Simulation summary

| Compound | Symmetry | Functional | Remark | Highest phonon wavenumber at q = 0 (without LO–TO splitting) [cm^-1] |
|---|---|---|---|---|
| ZnHgSe2 | Cm | Stillinger-Weber (force field) | without LO-TO splitting | 318 |
| AuNa2Rb3Sb2 | R-3m | PET-MAD-S 1.6 (machine-learned potential) | without LO-TO splitting | 165 |
| HfBaAs2 | P63/mmc | PET-OMat-S (machine-learned potential) | without LO-TO splitting | 190 |
| Zr6N2O | Pnnm | MACE-MPA-0 (machine-learned potential) | without LO-TO splitting | 468 |
| Ti4NbCN4 | I4/mmm | PET-OMAD-S (machine-learned potential) | without LO-TO splitting | 681 |
| AlHf2Si2 | Immm | PET-OMat-S (machine-learned potential) | without LO-TO splitting | 460 |
| ZnCd2S2Te | Cm | PET-OMat-S (machine-learned potential) | without LO-TO splitting | 283 |
| Y5P4Sb | R-3m | PET-OMat-S (machine-learned potential) | without LO-TO splitting | 297 |
| VW2Cr3 | P4/mmm | MACE-MPA-0 (machine-learned potential) | without LO-TO splitting | 334 |
| CuNi2Co2 | P-3m1 | PET-OMat-S (machine-learned potential) | without LO-TO splitting | 288 |
| Pd4Si | P4/nbm | GGA-PBEsol | without LO-TO splitting | 379 |
| NaLiZnSe2 | C2/m | SevenNet-0 (machine-learned potential) | without LO-TO splitting | 327 |
| CaSr5O6 | C2/m | DFT-LDA | without LO-TO splitting | 453 |
| Ir8BaP4 | I4/m | PET-OMat-S (machine-learned potential) | without LO-TO splitting | 480 |
| In4GeS3 | I4/mmm | PET-MAD-S 1.6 (machine-learned potential) | without LO-TO splitting | 204 |
| Pb2SeO4F2 | C2/c | GGA-PBEsol | without LO-TO splitting | 835 |
| Ni2KSb2P2 | Immm | MACE-MPA-0 (machine-learned potential) | without LO-TO splitting | 313 |
| Co4Rh | R-3m | PET-OMat-S (machine-learned potential) | without LO-TO splitting | 260 |
| Ni5Fe | Cmmm | GGA-PBEsol | without LO-TO splitting | 291 |
| ZnAuCa4 | P4/mmm | MACE-MPA-0 (machine-learned potential) | without LO-TO splitting | 170 |
| AlAu5Mg4 | P4/mmm | GGA-PBEsol | without LO-TO splitting | 273 |
| Ni4HfMg3 | P4/mmm | MACE-MPA-0 (machine-learned potential) | without LO-TO splitting | 299 |
| SnTiS3Se | Imm2 | GGA-PBEsol | without LO-TO splitting | 357 |
| RbCsBr2F2 | I4mm | PET-MAD-S 1.6 (machine-learned potential) | without LO-TO splitting | 291 |